Calculated properties

- Hf<sub>4</sub>C<sub>3</sub>N (R-3m), (11-20) surface, 4.9 Å thick: DFT-PBEsol (remark: doubtful: it includes the strain energy of another functional's geometry) specific surface energy 3.94 J/m2
- CdMnSeTe (R3m), (11-20) surface, 6.5 Å thick: DFT-PBEsol (remark: not the ground state) specific surface energy 0.35 J/m2
- In<sub>2</sub>GaP<sub>3</sub> (I-4m2), (100) surface, 8.2 Å thick: DFT-PBE specific surface energy 0.60 J/m2
- 2H-AlP, (10-10) surface, 16.7 Å thick: DFT-r2SCAN (remark: doubtful: it includes the strain energy of another functional's geometry) specific surface energy 0.92 J/m2
- WNi<sub>4</sub> (I4/m), (001) surface, 7.1 Å thick: DFT (LDA) (remark: doubtful: it includes the strain energy of another functional's geometry) specific surface energy 3.27 J/m2
- ordered Sn<sub>0.5</sub>Ge<sub>0.5</sub>O<sub>2</sub> (P-42<sub>1</sub>m), (100) surface, 9.2 Å thick: DFT-PBEsol specific surface energy 1.11 J/m2
- ordered InP<sub>0.5</sub>Sb<sub>0.5</sub> (P3m1), (11-20) surface, 8.7 Å thick: DFT-r2SCAN (remark: doubtful: it includes the strain energy of another functional's geometry) specific surface energy 0.38 J/m2
- SnGe<sub>4</sub>C (P3m1), (11-20) surface, 3.9 Å thick: DFT-r2SCAN (remark: doubtful: it includes the strain energy of another functional's geometry) specific surface energy 0.42 J/m2
- PbSiGe<sub>2</sub> (P3m1), (11-20) surface, 4.1 Å thick: optB88-vdW specific surface energy 0.62 J/m2
- Au<sub>2</sub>Ag (P-3m1), (11-20) surface, 7.2 Å thick: EAM (force field) specific surface energy 1.12 J/m2
- β-Sn<sub>3</sub>N<sub>4</sub>, (0001) surface, 6.9 Å thick: DFT-PBE (remark: doubtful: it includes the strain energy of another functional's geometry) specific surface energy 1.31 J/m2
- Na<sub>2</sub>Ag<sub>3</sub>Cl<sub>5</sub> (C2/m), (010) surface, 7.9 Å thick: DFT-r2SCAN (remark: doubtful: it includes the strain energy of another functional's geometry) specific surface energy 0.35 J/m2